First-principles data

Crystal, Space group, Functional, Result
Mg2RhPd2Zn5, P4/mbm, r²SCAN, resistivity times mean free path along worst axis 18.0 ×10⁻¹⁶ Ω m²
orthorhombic Ni2CaAsN, No. 63, r²SCAN, resistivity times mean free path along worst axis 39.3 ×10⁻¹⁶ Ω m²
TlPuO, P4/nmm, r²SCAN, resistivity times mean free path along worst axis 64.1 ×10⁻¹⁶ Ω m²; spin polarisation of current -22 %
hexagonal Co6HfGe6, No. 191, r²SCAN, resistivity times mean free path along worst axis 32.2 ×10⁻¹⁶ Ω m²
hexagonal InCuMg, No. 189, r²SCAN, resistivity times mean free path along worst axis 14.2 ×10⁻¹⁶ Ω m²
orthorhombic CuPtZrHf, No. 38, r²SCAN, resistivity times mean free path along worst axis 21.8 ×10⁻¹⁶ Ω m²; spin polarisation of current 1 %
monoclinic Pd3CoAg3O8, No. 12, r2SCAN+U, resistivity times mean free path along worst axis 61.4 ×10⁻¹⁶ Ω m²; spin polarisation of current -4 %
hexagonal Sn2MnHf6, No. 189, r²SCAN, resistivity times mean free path along worst axis 48.5 ×10⁻¹⁶ Ω m²; spin polarisation of current 18 %
SrAg10In2, Fmmm, r²SCAN, resistivity times mean free path along worst axis 18.8 ×10⁻¹⁶ Ω m²
Pd8SnTe2, Cm, r²SCAN, resistivity times mean free path along worst axis 37.2 ×10⁻¹⁶ Ω m²
monoclinic PdNi3Zr2HfAs4, No. 6, r²SCAN, resistivity times mean free path along worst axis 168 ×10⁻¹⁶ Ω m²
tetragonal Zn4Au4Ag5, No. 87, r²SCAN, resistivity times mean free path along worst axis 11.7 ×10⁻¹⁶ Ω m²
orthorhombic Rh2LaSi, No. 63, r²SCAN, resistivity times mean free path along worst axis 33.6 ×10⁻¹⁶ Ω m²
tetragonal IrRuCaP2, No. 119, r²SCAN, resistivity times mean free path along worst axis 21.7 ×10⁻¹⁶ Ω m²
monoclinic In2Ti3Mg3, No. 6, r²SCAN, resistivity times mean free path along worst axis 64.9 ×10⁻¹⁶ Ω m²
orthorhombic Cd4Ag3, No. 71, r²SCAN, resistivity times mean free path along worst axis 10.5 ×10⁻¹⁶ Ω m²